Computed values

r²SCAN+U run on NaMnVO4 (Pnma) finished: Vzz at the Na nucleus = 1.23 ×10²¹ V/m², η of the EFG at Na = 0.95, unsigned quadrupole coupling constant (QCC) of Na = 3.10 MHz, highest pure quadrupole resonance frequency of sodium = 1.77 MHz, Vzz at the Mn nucleus = 5.68 ×10²¹ V/m², η of the EFG at Mn = 0.71
r²SCAN+rVV10 run on Pa(HPO3)2 (P-3m1) finished: Vzz at the H nucleus = 1.72 ×10²¹ V/m², η of the EFG at H = 0.00, unsigned quadrupole coupling constant (QCC) of H = 0.119 MHz, highest pure quadrupole resonance frequency of hydrogen = 0.089 MHz, Vzz at the P nucleus = -2.59 ×10²¹ V/m², η of the EFG at P = 0.00
r²SCAN run on LiY2Ti2O5S2 (Immm) finished: Vzz at the Ti nucleus = 4.35 ×10²¹ V/m², η of the EFG at Ti = 0.78, unsigned quadrupole coupling constant (QCC) of Ti = 26.0 MHz, highest pure quadrupole resonance frequency of titanium = 5.20 MHz, Vzz at the S nucleus = -2.03 ×10²¹ V/m², η of the EFG at S = 0.14
r²SCAN run on TlBiMg2O6 (R3) finished: Vzz at the Tl nucleus = 24.0 ×10²¹ V/m², η of the EFG at Tl = 0.00, Vzz at the Bi nucleus = 9.70 ×10²¹ V/m², η of the EFG at Bi = 0.00, unsigned quadrupole coupling constant (QCC) of Bi = 99.0 MHz, highest pure quadrupole resonance frequency of bismuth = 16.5 MHz
r²SCAN run on Fe5RhAl6 (Cmmm) finished: Vzz at the Rh nucleus = 9.28 ×10²¹ V/m², η of the EFG at Rh = 0.32
r²SCAN run on Li3AuO2 (P4_2/mnm) finished: Vzz at the O nucleus = 10.8 ×10²¹ V/m², η of the EFG at O = 0.02, unsigned quadrupole coupling constant (QCC) of O = 6.67 MHz, highest pure quadrupole resonance frequency of oxygen = 2.00 MHz
r²SCAN run on Sr5(BO3)3Br (C2221) finished: Vzz at the Br nucleus = -4.06 ×10²¹ V/m², η of the EFG at Br = 0.03, unsigned quadrupole coupling constant (QCC) of Br = 30.3 MHz, highest pure quadrupole resonance frequency of bromine = 15.2 MHz
r²SCAN run on WNi9Si2 (P4/mmm) finished: Vzz at the W nucleus = 11.3 ×10²¹ V/m², η of the EFG at W = 0.00, Vzz at the Si nucleus = 0.27 ×10²¹ V/m², η of the EFG at Si = 0.00